First-principles data

With transition-state theory on r2SCAN+rVV10, we obtain for H2 adsorbed on amorphous SiO2 surface of 4.1 OH/nm² carrying the O-MoO2Br* product of the MoO2Br2 step O-H* + MoO2Br2 → O-MoO2Br* + HBr (cell footprint 1.45 nm², gas pressure set to 10 Pa) (remark: not checked against measurements; one patch of a glass that a learned potential made; the slab has a lower form) a log10 θ_mol,eq (fractional, non-reactive) at 250 °C of -7.5.